monoclinic CaVP4O12 (C2/c, #15) was studied in r2SCAN+U shifted to the HSE06 gap, where its refractive index at 589 nm nearly normal to the bc plane equals 1.60, its nb(589 nm) equals 1.61 and its refractive index at 589 nm at 8° to the c axis equals 1.62.